According to transition-state theory on HSE06-D3(BJ)//r²SCAN+rVV10, the etch step (*O)3SiF + Cl2(g) → (*O)2SiClF + *OCl (Cl2 breaking the Si-O back bond) on α-quartz SiO2(10-10) with 7.6 vicinal silanols per nm² (1.31 nm² cell) (remark: r2SCAN+rVV10 missed its lab check on barriers; a lower path may exist; the reference surface relaxed to a lower form) has a log10 of the rate of passage through the TS in s⁻¹ per free site from the gas-phase reactant at 1 Torr and 25 °C of -62.9, a log10 of the rate of passage through the TS in s⁻¹ per free site from the gas-phase reactant at 1 Torr and 250 °C of -34.8, a log10 of the rate of passage through the TS in s⁻¹ per free site from the gas-phase reactant at 1 Torr and 600 °C of -19.7, a base-10 logarithm of the first-order rate constant in s⁻¹ for reaction of the adsorbed reactant at 25 °C of -58.0, a base-10 logarithm of the first-order rate constant in s⁻¹ for reaction of the adsorbed reactant at 250 °C of -28.0 and a base-10 logarithm of the first-order rate constant in s⁻¹ for reaction of the adsorbed reactant at 600 °C of -11.9.

According to transition-state theory on r²SCAN+rVV10, the etch step (*NH)(*O)Si(OH)2 + H2O(g) → (*O)Si(OH)3 + *NH2 (H2O breaking the Si-N back bond, with a neighbouring group of the surface as the proton's relay; once the site has reacted with 1 H2O) on amorphous Si2N2O with 1.7 NH2, 3.4 OH and 3.4 NH per nm² (at the Si that starts bonded to O at 1.62, O at 1.63, O at 1.66 and N at 1.71 Å, whose 1.71 Å bond breaks, 1.18 nm² cell) (remark: this method missed its lab check on barriers; its edge-sharing tetrahedra may be unusually reactive; one patch of a glass that a learned potential made; one site of one small amorphous model; the surface is metastable, as it has a lower form) has a log10 of the rate of passage through the TS in s⁻¹ per free site from the gas-phase reactant at 1 Torr and 250 °C of -13.2, a log10 of the rate of passage through the TS in s⁻¹ per free site from the gas-phase reactant at 1 Torr and 600 °C of -7.1, a base-10 logarithm of the first-order rate constant in s⁻¹ for reaction of the adsorbed reactant at 25 °C of -25.8, a base-10 logarithm of the first-order rate constant in s⁻¹ for reaction of the adsorbed reactant at 250 °C of -9.5 and a base-10 logarithm of the first-order rate constant in s⁻¹ for reaction of the adsorbed reactant at 600 °C of -0.9.

At the transition-state theory on rev-vdW-DF2//r²SCAN+rVV10 level, the etch step PF3(g) → F (on 1 Ga) + PF2 (on 1 As) (PF3 breaking its P-F bond) on adsorbate-free GaAs(110) (1.35 nm² supercell) (remark: not checked against measurements) shows a log10 of the rate of passage through the TS in s⁻¹ per free site from the gas-phase reactant at 1 Torr and 25 °C of -3.1, a log10 of the rate of passage through the TS in s⁻¹ per free site from the gas-phase reactant at 1 Torr and 250 °C of -1.1, a log10 of the rate of passage through the TS in s⁻¹ per free site from the gas-phase reactant at 1 Torr and 600 °C of 0.1, a base-10 logarithm of the first-order rate constant in s⁻¹ for reaction of the adsorbed reactant at 25 °C of 3.3, a base-10 logarithm of the first-order rate constant in s⁻¹ for reaction of the adsorbed reactant at 250 °C of 7.1 and a base-10 logarithm of the first-order rate constant in s⁻¹ for reaction of the adsorbed reactant at 600 °C of 9.2.

At the transition-state theory on HSE06-D3(BJ)//r²SCAN+rVV10 level, the etch step (*Ge)2(*GeH)Ge(OH) + H2O(g) → (*Ge)2Ge(OH)2 + *GeH2 (H2O breaking the Ge-Ge dimer bond) on Ge(100)-(2×1) fully covered by OH–Ge–Ge–H dimers, all oriented the same way within the row (the Ge atom with initial neighbours O 1.80 Å, Ge 2.44 Å, Ge 2.45 Å, Ge 2.51 Å, cleaving its 2.51 Å bond, 1.28 nm² slab cell) (remark: r2SCAN+rVV10 missed its lab check on barriers) shows a log10 of the rate of passage through the TS in s⁻¹ per free site from the gas-phase reactant at 1 Torr and 25 °C of -10.2, a log10 of the rate of passage through the TS in s⁻¹ per free site from the gas-phase reactant at 1 Torr and 250 °C of -5.1, a log10 of the rate of passage through the TS in s⁻¹ per free site from the gas-phase reactant at 1 Torr and 600 °C of -2.3, a base-10 logarithm of the first-order rate constant in s⁻¹ for reaction of the adsorbed reactant at 25 °C of -9.8, a base-10 logarithm of the first-order rate constant in s⁻¹ for reaction of the adsorbed reactant at 250 °C of -0.7 and a base-10 logarithm of the first-order rate constant in s⁻¹ for reaction of the adsorbed reactant at 600 °C of 4.1.

At the transition-state theory on RPBE//r²SCAN+rVV10 level, the reaction N-TiF3* + NH3 → N-TiF2(NH2)* + HF (co-reactant's ligand exchange; following N-H* + TiF4 → N-TiF3* + HF; the grafted Ti is bonded to one N of the surface) on TiN(111) capped by a complete NH layer occupying the next N layer's sites (surface cell area 0.93 nm²) (remark: r2SCAN+rVV10 missed its lab check on barriers; the products lie above the transition state) shows a log rate (base 10, s⁻¹ per free site) with the gas at 1 Torr as the initial state, at 100 °C of -14.6, a log rate (base 10, s⁻¹ per free site) with the gas at 1 Torr as the initial state, at 200 °C of -11.1, a log rate (base 10, s⁻¹ per free site) with the gas at 1 Torr as the initial state, at 300 °C of -8.9 and a log rate (base 10, s⁻¹ per free site) with the gas at 1 Torr as the initial state, at 400 °C of -7.2.

According to transition-state theory on rev-vdW-DF2//r²SCAN+rVV10, the etch step (*N)2SiF2 + H2O(g) → (*N)SiF2(OH) + *NH (H2O breaking the Si-N back bond; once the site has reacted with 1 HF) on β-Si3N4(10-10) with 4.5 NH2 and 4.5 NH per nm² (1.32 nm² cell) (remark: r2SCAN+rVV10 missed its lab check on barriers; a lower path may exist) has a log10 of the rate of passage through the TS in s⁻¹ per free site from the gas-phase reactant at 1 Torr and 250 °C of -9.3, a log10 of the rate of passage through the TS in s⁻¹ per free site from the gas-phase reactant at 1 Torr and 600 °C of -4.8, a base-10 logarithm of the first-order rate constant in s⁻¹ for reaction of the adsorbed reactant at 25 °C of -17.8, a base-10 logarithm of the first-order rate constant in s⁻¹ for reaction of the adsorbed reactant at 250 °C of -5.2 and a base-10 logarithm of the first-order rate constant in s⁻¹ for reaction of the adsorbed reactant at 600 °C of 1.5.

At the transition-state theory on ωB97M-V//r²SCAN+rVV10 level, the etch step CH3F(g) → CH3 (on 1 O) + F (on 2 Sr), with the surface's Ti-O parted (CH3F breaking its C-F bond) on bare tetragonal SrTiO3(001), SrO-ended (1.21 nm² cell) (remark: not checked against measurements) shows a lg(r/s⁻¹) per free surface site at 25 °C, starting from the gas at a pressure of 1 Torr of -27.4, a lg(r/s⁻¹) per free surface site at 250 °C, starting from the gas at a pressure of 1 Torr of -14.6, a lg(r/s⁻¹) per free surface site at 600 °C, starting from the gas at a pressure of 1 Torr of -7.6, a log10 of the first-order rate constant in s⁻¹ for reaction of the adsorbed reactant at 25 °C of -23.8, a log10 of the first-order rate constant in s⁻¹ for reaction of the adsorbed reactant at 250 °C of -8.4 and a log10 of the first-order rate constant in s⁻¹ for reaction of the adsorbed reactant at 600 °C of -0.1.

According to transition-state theory on rev-vdW-DF2//r²SCAN+rVV10, the reaction CoCp(CO)2 → Co(C5H5)(CO)* + CO* (dissociative adsorption) on bare Cu(111) (0.88 nm² cell) (remark: r2SCAN+rVV10 missed its lab check on barriers; a structure isn't fully relaxed) has a log rate (base 10, s⁻¹ per free site) with the gas at 1 Torr as the initial state, at 400 °C of 4.5, a log₁₀ of the first-order rate constant for reaction from the adsorbed state, in s⁻¹, at 100 °C of 9.0, a log₁₀ of the first-order rate constant for reaction from the adsorbed state, in s⁻¹, at 200 °C of 9.8, a log₁₀ of the first-order rate constant for reaction from the adsorbed state, in s⁻¹, at 300 °C of 10.3 and a log₁₀ of the first-order rate constant for reaction from the adsorbed state, in s⁻¹, at 400 °C of 10.7.

According to transition-state theory on HSE06-D3(BJ)//r²SCAN+rVV10, the reaction GeH4(g) → GeH3* + H* (dissociative adsorption; GeH3 goes to the In atom and H to the P atom) at the two atoms of one dimer (bare In and bare P) on clean InP(001)-2×4 with mixed dimers (2.77 nm² surface cell) (remark: r2SCAN+rVV10 missed its lab check on barriers) has a lg(r/s⁻¹) per vacant site for reaction from the gas phase at 400 °C and 1 Torr of -0.7, a lg(r/s⁻¹) per vacant site for reaction from the gas phase at 550 °C and 1 Torr of 0.3, a lg(r/s⁻¹) per vacant site for reaction from the gas phase at 700 °C and 1 Torr of 1.0, a log10 of the first-order rate constant in s⁻¹ for barrier crossing from the adsorbed state at 400 °C of 5.2, a log10 of the first-order rate constant in s⁻¹ for barrier crossing from the adsorbed state at 550 °C of 6.5 and a log10 of the first-order rate constant in s⁻¹ for barrier crossing from the adsorbed state at 700 °C of 7.5.

According to transition-state theory on ωB97M-V//r²SCAN+rVV10, the reaction AsH3(g) → AsH2* + H* (dissociative adsorption; AsH2 goes to the In atom and H to the As atom) at two bonded surface atoms (bare In and bare As) on clean InAs(110) (1.57 nm² cell) (remark: r2SCAN+rVV10 missed its lab check on barriers) has a log rate (base 10, s⁻¹ per free site) with the gas at 1 Torr as the initial state, at 400 °C of -4.2, a log rate (base 10, s⁻¹ per free site) with the gas at 1 Torr as the initial state, at 550 °C of -2.9, a log rate (base 10, s⁻¹ per free site) with the gas at 1 Torr as the initial state, at 700 °C of -1.9, a log₁₀ of the first-order rate constant for reaction from the adsorbed state, in s⁻¹, at 400 °C of 1.5, a log₁₀ of the first-order rate constant for reaction from the adsorbed state, in s⁻¹, at 550 °C of 3.5 and a log₁₀ of the first-order rate constant for reaction from the adsorbed state, in s⁻¹, at 700 °C of 4.8.

According to transition-state theory on ωB97M-V//r²SCAN+rVV10, the reaction H2O(g) + C2H5* → OH* + C2H6(g) (exchange with a surface group; the molecule's H atom bonds to the surface group's C atom, and the rest of the molecule stays on the surface) at a surface Ga atom on otherwise H-covered GaN(0001) (H on three top atoms in four, a neighbouring Ga bears H, 1.05 nm² cell) (remark: not checked against measurements) has a log rate (base 10, s⁻¹ per free site) with the gas at 1 Torr as the initial state, at 700 °C of 3.6, a log rate (base 10, s⁻¹ per free site) with the gas at 1 Torr as the initial state, at 900 °C of 3.5, a log rate (base 10, s⁻¹ per free site) with the gas at 1 Torr as the initial state, at 1100 °C of 3.4, a log₁₀ of the first-order rate constant for reaction from the adsorbed state, in s⁻¹, at 700 °C of 7.2, a log₁₀ of the first-order rate constant for reaction from the adsorbed state, in s⁻¹, at 900 °C of 8.1 and a log₁₀ of the first-order rate constant for reaction from the adsorbed state, in s⁻¹, at 1100 °C of 8.8.

According to transition-state theory on RPBE//r²SCAN+rVV10, the ligand transfer F* + AlCl(CH3)2 → Cl* + AlF(CH3)2, which hands Cl to a top Zr atom (originally bonded to 6 F) on β-ZrF4(-111) (1.80 nm² cell) (remark: r2SCAN+rVV10 missed its lab check on barriers; a barrierless path may exist; a higher saddle may lie on the way; a lower path may exist) has a lg(r/s⁻¹) per free surface site at 150 °C, starting from the gas at a pressure of 1 Torr of -5.0, a lg(r/s⁻¹) per free surface site at 250 °C, starting from the gas at a pressure of 1 Torr of -4.0 and a lg(r/s⁻¹) per free surface site at 350 °C, starting from the gas at a pressure of 1 Torr of -3.3.

At the transition-state theory on ωB97M-V//r²SCAN+rVV10 with a CCSD(T) cluster correction level, the reaction H(g) + CH3* → CH4(g) (abstraction by a radical) at a surface C atom on diamond(001)-2x1, H-covered except at the site (co-adsorbed H on an adjacent C, slab supercell with 1.01 nm² surface area per side) (remark: r2SCAN+rVV10 missed its lab check on barriers) shows a log rate (base 10, s⁻¹ per free site) with the gas at 1 Torr as the initial state, at 700 °C of -2.2, a log rate (base 10, s⁻¹ per free site) with the gas at 1 Torr as the initial state, at 900 °C of -0.8 and a log rate (base 10, s⁻¹ per free site) with the gas at 1 Torr as the initial state, at 1100 °C of 0.1.

At the transition-state theory on HSE06-D3(BJ)//r²SCAN+rVV10 level, the etch step (*GeH)(*Si)2SiH + Cl2(g) → (*Si)2SiHCl + *GeHCl (Cl2 breaking the Si-Ge dimer bond) on H-covered Si$_{0.5}$Ge$_{0.5}$(100) surface (2×1, 1 H on each dimer atom) (Si site with initial bond lengths Si–H 1.49 Å, Si–Si 2.35 and 2.36 Å, Si–Ge 2.46 Å, cleavage of the 2.46 Å bond, 1.22 nm² surface cell) (remark: r2SCAN+rVV10 missed its lab check on barriers; a lower path may exist; for an etchant aimed at that atom, though a free one may go elsewhere; one random arrangement of the alloy) shows a log10 of the rate of passage through the TS in s⁻¹ per free site from the gas-phase reactant at 1 Torr and 25 °C of -2.5, a log10 of the rate of passage through the TS in s⁻¹ per free site from the gas-phase reactant at 1 Torr and 250 °C of -0.1, a log10 of the rate of passage through the TS in s⁻¹ per free site from the gas-phase reactant at 1 Torr and 600 °C of 1.3, a base-10 logarithm of the first-order rate constant in s⁻¹ for reaction of the adsorbed reactant at 25 °C of 3.3, a base-10 logarithm of the first-order rate constant in s⁻¹ for reaction of the adsorbed reactant at 250 °C of 7.3 and a base-10 logarithm of the first-order rate constant in s⁻¹ for reaction of the adsorbed reactant at 600 °C of 9.3.

According to transition-state theory on HSE06-D3(BJ)//r²SCAN+rVV10 with a ωB97M-V cluster correction, the reaction NH3(g) → NH2* + H* (dissociative adsorption; NH2 goes to the Ge atom and H to the Sn atom) at the two atoms of one dimer (bare Ge and bare Sn) on otherwise H-covered Ge(001)-2×1 (2.56 nm² cell) (remark: r2SCAN+rVV10 missed its lab check on barriers) has a log rate (base 10, s⁻¹ per free site) with the gas at 1 Torr as the initial state, at 300 °C of -2.6, a log rate (base 10, s⁻¹ per free site) with the gas at 1 Torr as the initial state, at 400 °C of -1.8, a log rate (base 10, s⁻¹ per free site) with the gas at 1 Torr as the initial state, at 500 °C of -1.3, a log₁₀ of the first-order rate constant for reaction from the adsorbed state, in s⁻¹, at 300 °C of -2.1, a log₁₀ of the first-order rate constant for reaction from the adsorbed state, in s⁻¹, at 400 °C of 0.0 and a log₁₀ of the first-order rate constant for reaction from the adsorbed state, in s⁻¹, at 500 °C of 1.6.

At the transition-state theory on r²SCAN+rVV10 level, the etch step H2O2(g) → H2O (near the surface, with no covalent bond to it) + O (on the site's own Si and its neighbour Si), with the surface's Si-Si parted (the first reaction of H2O2 near the Si-Si back bond of (*Si)(*SiH)SiF2; once the site has reacted with 1 HF) on slab of Si(110) whose top-layer atoms are each capped with one H (1.25 nm² supercell) (remark: this method missed its lab check on barriers; another bond may react more easily) shows a log10 of the rate of passage through the TS in s⁻¹ per free site from the gas-phase reactant at 1 Torr and 25 °C of 2.5, a log10 of the rate of passage through the TS in s⁻¹ per free site from the gas-phase reactant at 1 Torr and 250 °C of 2.2, a log10 of the rate of passage through the TS in s⁻¹ per free site from the gas-phase reactant at 1 Torr and 600 °C of 2.2, a base-10 logarithm of the first-order rate constant in s⁻¹ for reaction of the adsorbed reactant at 25 °C of 7.5, a base-10 logarithm of the first-order rate constant in s⁻¹ for reaction of the adsorbed reactant at 250 °C of 9.2 and a base-10 logarithm of the first-order rate constant in s⁻¹ for reaction of the adsorbed reactant at 600 °C of 10.1.

At the transition-state theory on rev-vdW-DF2//r²SCAN+rVV10 level, the reaction O-H* + SiBr4 → O-SiBr3* + HBr (first ligand exchange) on hydroxylated HfO$_{2}$($\bar{1}$11) of the monoclinic phase, with 2.3 terminal and 2.3 bridging OH groups per nm² (1.31 nm² surface cell) (remark: r2SCAN+rVV10 missed its lab check on barriers; a higher saddle may lie on the way; a lower path may exist) shows a lg(r/s⁻¹) per vacant site for reaction from the gas phase at 300 °C and 1 Torr of 1.1, a lg(r/s⁻¹) per vacant site for reaction from the gas phase at 400 °C and 1 Torr of 1.0, a log10 of the first-order rate constant in s⁻¹ for barrier crossing from the adsorbed state at 100 °C of -2.6, a log10 of the first-order rate constant in s⁻¹ for barrier crossing from the adsorbed state at 200 °C of 0.8, a log10 of the first-order rate constant in s⁻¹ for barrier crossing from the adsorbed state at 300 °C of 3.0 and a log10 of the first-order rate constant in s⁻¹ for barrier crossing from the adsorbed state at 400 °C of 4.5.

At the transition-state theory on RPBE//r²SCAN+rVV10 level, the reaction O-H* + AlMe2Cl → O-AlMe2* + HCl (first ligand exchange) on (0001) surface of α-Al$_{2}$O$_{3}$, hydroxylated with 15.3 bridging OH per nm² (1.37 nm² surface cell) (remark: r2SCAN+rVV10 missed its lab check on barriers; a lower path may exist; the saddle may be that of another motion) shows a lg(r/s⁻¹) per vacant site for reaction from the gas phase at 400 °C and 1 Torr of -5.1, a log10 of the first-order rate constant in s⁻¹ for barrier crossing from the adsorbed state at 100 °C of -2.8, a log10 of the first-order rate constant in s⁻¹ for barrier crossing from the adsorbed state at 200 °C of 0.7, a log10 of the first-order rate constant in s⁻¹ for barrier crossing from the adsorbed state at 300 °C of 3.0 and a log10 of the first-order rate constant in s⁻¹ for barrier crossing from the adsorbed state at 400 °C of 4.6.